Calculations on the reaction H(surface) + 1/2 Cl2(g) → Cl(surface) + 1/2 H2(g) on Si(110), with one H on each top Si atom, after replacing 2.4 H per nm² by Cl (1.25 nm² cell) with r2SCAN+rVV10 (remark: this method missed its lab check on metals) yield an integral reaction energy at this coverage, averaged from zero coverage of -1.79 eV. With r2SCAN+rVV10, we obtain for the reaction HCl(g) → Cl(surface) + 1/2 H2(g) on Cl adsorbed on clean Al(110), coverage 2.2 nm⁻² (A = 0.90 nm² per surface cell) (remark: this method missed its lab check) an integral reaction energy at this coverage, averaged from zero coverage of -1.59 eV. With rev-vdW-DF2//r2SCAN+rVV10, we obtain for the reaction N(surface) + 3/2 F2(g) → 3 F(surface) + 1/2 N2(g) on rearranged form of amorphous Si3N4 with F and NH, after replacing 1.7 N per nm² by 3 F each (A = 1.16 nm² per surface cell) (remark: not checked against measurements; a rebuilt layer, which a real surface needn't reach; its edge-sharing tetrahedra may be unusually reactive; one patch of a glass that a learned potential made) an integral reaction energy at this coverage, averaged from zero coverage of -11.26 eV. With RPBE//r2SCAN+rVV10, we obtain for the reaction O(surface) + H2S(g) → S(surface) + H2O(g) on initially clean m-HfO2(-111) with substitutional S_O at an areal density of 5.3 nm⁻² (A = 1.31 nm² per surface cell) (remark: not checked against measurements) an integral reaction energy at this coverage, averaged from zero coverage of 0.29 eV and a mean reaction energy between 3.1 nm⁻² and this coverage of 0.64 eV. With rev-vdW-DF2//r2SCAN+rVV10, we obtain for the reaction 1/2 H2(g) → H(surface) on H adsorbed on clean Cu(110), coverage 2.8 nm⁻² (A = 0.72 nm² per surface cell) (remark: r2SCAN+rVV10 missed its lab check) an integral reaction energy at this coverage, averaged from zero coverage of -0.15 eV and a mean reaction energy between 1.4 nm⁻² and this coverage of -0.16 eV.